Computed values

Sr$_4$PbS$_5$ (space group I4/m) / OFR2 / calculated band gap: 2.52 eV
bismuth selenide chloride (BiSeCl) (space group Pnma) / HSE06@PBE / calculated band gap: 2.39 eV
ordered Hf$_{0.5}$Zr$_{0.5}$O$_2$ (space group I4$_1$/amd), (110) facet, 5.3 Å thick film / HSE06 / calculated band gap: 3.58 eV
AcCdPO (space group P4/nmm) / HSE06 / calculated band gap: 2.06 eV